We ran RPA@r2SCAN on Cu2ZnSiO4 (C2/m) and found that its formation energy is -1.69 eV/atom.

We ran LDA (VWN) on FeNi$_2$Sb (Fm$\bar{3}$m, No. 225) (remark: not the ground state) and found that its calculated VBM–CBM gap is 0.00 eV.

When Ba6NiAu (P-31c) (+2.25% shear strain between [1-100] and [0001]) is calculated with PET-OMAD-S (machine-learned potential), the strain energy is 0.595 meV/atom and the shearing stress (τ) is 0.193 GPa.

We ran HSE06+D3(BJ) on ordered Ge$_{0.5}$Sn$_{0.5}$SSe (Cm, No. 8) and found that its formation energy is -0.38 eV/atom.

We ran HISS on Eu$_4$MgSr (P4/mmm, No. 123) and found that its mean atomic volume is 47.8 Å³ per atom.

We ran r2SCAN on In$_2$Ta (P6$_2$22, No. 180) and found that its mean atomic volume is 20.8 Å³ per atom.

We ran r2SCAN+SOC on W3Te4 (P63/m) (remark: doubtful: it includes the strain energy of another functional's geometry) and found that its formation energy is 0.30 eV/atom.

When Nb$_2$TaW$_6$ (C2/m, No. 12) is calculated with r2SCAN, the volumetric mass density is 16.46 g/cm^3, the average nearest-neighbor distance ⟨d$_{NN}$⟩ is 2.756 Å, the unit cell dimension a is 13.19 Å, the b lattice parameter is 4.534 Å, the lattice constant c is 5.322 Å and the conventional unit-cell parameter β is 111.3 deg.

When AuK$_3$Na$_2$O$_2$Te (P$\bar{4}$m2, No. 115) is calculated with HSE06, the calculated VBM–CBM gap is 2.65 eV.

We ran PBEsol on F$_6$MgMn (P312, No. 149) and found that its formation energy is -2.79 eV/atom.

When TaNbPd4 (Cmmm) (+2% biaxial strain in the (001) plane, other dimensions held) is calculated with MACE-MPA-0 (machine-learned potential), the strain energy is 19.46 meV/atom and the ⟨σ$_∥$⟩ (tension positive) is 9.058 GPa.

When C$_2$LiZr$_3$ (P6$_3$/mmc, No. 194) is calculated with PET-OMat-S (machine-learned potential), the formation energy is -0.57 eV/atom.

We ran HSEsol on TiPtSi (P63mc) and found that its calculated VBM–CBM gap is 0.00 eV.

When H$_8$N$_2$S$_2$Si$_4$ (C2/c, No. 15) is calculated with rVV10, the formation energy is -0.20 eV/atom.

When CFN (Imm2, No. 44) (under 2 GPa pressure) is calculated with rSCAN, the hole effective mass (harmonic mean over directions) is 2.662 m_e.

When Hg$_3$PbSTe$_3$ (R3m, No. 160) is calculated with PBEsol, the mean atomic volume is 34.6 Å³ per atom.

We ran GLLB-SC on ordered In$_{0.125}$Al$_{0.875}$As$_{0.875}$P$_{0.125}$ (Cm, No. 8) and found that its calculated minimum direct band gap is 2.463 eV.

We ran TM on Au$_2$CoInSn (P3m1, No. 156) (NSP calculation) and found that its mean atomic volume is 18.7 Å³ per atom.

When C$_6$H$_4$N$_2$Se (P2$_1$/c, No. 14) (under 3 GPa pressure) is calculated with LDA (remark: doubtful), the electron effective mass is 2.46 m_e.

When NiPt6In (P4/mmm) is calculated with PBEsol+DMFT, the largest long-lived d-shell local moment in the paramagnetic state is 0.395 μB, the largest instantaneous d-shell moment m$_{inst}$ is 1.046 μB and the ratio of the quasiparticle effective mass to the band mass is 1.260.

When AlCsS$_2$ (Immm, No. 71) (under 8 GPa pressure) is calculated with LDA, the calculated VBM–CBM gap is 2.43 eV.

We ran r2SCAN on C$_2$NbZr$_2$ (Immm, No. 71) and found that its volumetric mass density is 6.746 g/cm^3, its average nearest-neighbor distance ⟨d$_{NN}$⟩ is 2.237 Å, its unit cell dimension a is 3.215 Å, its b lattice parameter is 4.772 Å, its lattice constant c is 9.604 Å and its mean distance d$_{avg}$ of the 4 nearest atoms from the Nb site is 2.240 Å.

When C$_4$FeO$_4$ (Ibam, No. 72) (+2% strain along [100], no Poisson relaxation) is calculated with optB88-vdW, the calculated VBM–CBM gap is 2.13 eV.

When BaS$_3$Ti (P4mm, No. 99) is calculated with r2SCAN, the formation energy is -1.91 eV/atom.